Computed values

Crystal & System & Theory & Remark & Intrinsic-atomic-orbital (IAO) charge of Ga (ground state) [e] \\
\hline
Si$_{3}$N$_{4}$ on polar GaN surfaces & Ga atom (bonded to 4 N at 1.91 to 1.99 Å; 1.9 Å from the defect's centre; 1.3 Å into the GaN from the interface at the N face (000-1) of GaN) at an N dangling bond (backed by three Ga) (charge 0; spin moment 1 μB; 1.0 Å into the GaN from the interface at the N face (000-1) of GaN) in a stack & HSE & one small model of the interface & 0.88 \\